Calculated properties

Calculations on a S-on-Br substitution (S_Br) in H₂Cd₂O₂BrCl [#156] (substituted fraction x = 1/4) with PBEsol (remark: doubtful) yield a calculated widest gap near the Fermi level of 1.291 eV.

Measurements on InGaZnO4 (R-3m) find a band gap of 3.5 eV (single crystal). With r2SCAN, we obtain for InGaZnO₄ [#160] a calculated widest gap near the Fermi level of 1.718 eV and a calculated gap between filled and empty levels of 1.718 eV.

Calculations on MgLu2S4 [I41/amd] with HSEsol yield a calculated widest gap near the Fermi level of 2.829 eV and a calculated gap between filled and empty levels of 2.829 eV.

Calculations on ScAl₂N₃ [#186] with HSE06 yield a calculated widest gap near the Fermi level of 4.543 eV and a calculated gap between filled and empty levels of 4.543 eV.